Simulation summary

Within HSE06 hybrid DFT, the RuB(010) surface in Immm (7.4 Å film) is found to have a density of electronic states g(E) within roughly 0.2 eV on either side of the Fermi level of 0.394 states/eV per atom. Within GGA-PBEsol, the (100) surface of Rh4InSn6 in I-42m (10.3 Å film) is found to have a density of electronic states g(E) within roughly 0.2 eV on either side of the Fermi level of 0.450 states/eV per atom. Within r2SCAN meta-GGA, V4Al5 in I4/mmm is found to have a density of electronic states g(E) within roughly 0.2 eV on either side of the Fermi level of 0.580 states/eV per atom. Within r2SCAN+SOC, the Au3Sn2Bi2(110) surface in C2/m (4.0 Å film) (remark: doubtful) is found to have a density of electronic states g(E) within roughly 0.2 eV on either side of the Fermi level of 0.481 states/eV per atom. Ca4Ag2Ga in R-3m was studied in DFT-LDA, where its density of electronic states g(E) within roughly 0.2 eV on either side of the Fermi level equals 0.551 states/eV per atom. the Ti3FeRh2(110) surface in P4/mmm (8.2 Å film) was studied in DFT-LDA, where its density of electronic states g(E) within roughly 0.2 eV on either side of the Fermi level equals 0.932 states/eV per atom. Within GGA-PBEsol, the Ta3NbC(110) surface in C2/m (9.4 Å film) is found to have a density of electronic states g(E) within roughly 0.2 eV on either side of the Fermi level of 0.861 states/eV per atom. Within HSE06 hybrid DFT, the Ca2Zn3Al(010) surface in Cm (6.7 Å film) is found to have a density of electronic states g(E) within roughly 0.2 eV on either side of the Fermi level of 0.468 states/eV per atom. IrRh3 in I4/mmm was studied in r2SCAN+SOC, where its density of electronic states g(E) within roughly 0.2 eV on either side of the Fermi level equals 1.129 states/eV per atom and its mean Fermi speed equals 4.631 10⁵ m/s. Within DFT-LDA, the VNi3(100) surface in Pmmn (4.0 Å film) is found to have a density of electronic states g(E) within roughly 0.2 eV on either side of the Fermi level of 1.208 states/eV per atom. Within optPBE-vdW, the Pd8AgZn2(100) surface in C2/m (13.1 Å film) is found to have a density of electronic states g(E) within roughly 0.2 eV on either side of the Fermi level of 0.830 states/eV per atom. Within HSE06 hybrid DFT, a slab model of the (111) surface of Ti6In2N (about 10 Å thick (on the ordered crystal's own axes)) is found to have a density of electronic states g(E) within roughly 0.2 eV on either side of the Fermi level of 0.609 states/eV per atom. Hf2AlC MAX phase in P6_3/mmc was studied in r2SCAN meta-GGA, where its density of electronic states g(E) within roughly 0.2 eV on either side of the Fermi level equals 0.285 states/eV per atom. the Mg4YAg(001) surface in Pmma (7.6 Å film) was studied in GGA-PBEsol, where its density of electronic states g(E) within roughly 0.2 eV on either side of the Fermi level equals 0.943 states/eV per atom. Within TM, the Sc6Zr2O(100) surface in C2/m (5.8 Å film) is found to have a density of electronic states g(E) within roughly 0.2 eV on either side of the Fermi level of 1.165 states/eV per atom. Hf3RhS6 in R-3 was studied in HSE06 hybrid DFT, where its density of electronic states g(E) within roughly 0.2 eV on either side of the Fermi level equals 0.433 states/eV per atom.